Computed values

According to MS0, ordered Sn0.5Ge0.5PbSe4 [P2/m, no. 10] (remark: doubtful: it includes the strain energy of another functional's geometry) has a mixing energy relative to Sn3GeSe8 and Pb3GeSe8 in the P2/m structure of -16.97 meV atom⁻¹.